First-principles data

hexagonal Pd3Pt3BBi2 (No. 189); r²SCAN; net magnetization: 0.0 μB per atom
cubic Cu3Cd2Ga (No. 213); r²SCAN; ΔEf: -0.1 eV per atom